| formula | space group | system | method | remark | average nearest-neighbor distance ⟨d_NN⟩ [angstrom] | z_max − z_min of the slab's atomic positions [angstrom] | closest atom–atom distance [angstrom] |
|---|---|---|---|---|---|---|---|
| Si3CGe2 (100) surface | I-4m2, no. 119 | 5.4 Å thick film | DFT-LDA | doubtful: the cell's symmetry or starting geometry may have kept it from a lower structure | 2.151 | 4.670 | 1.858 |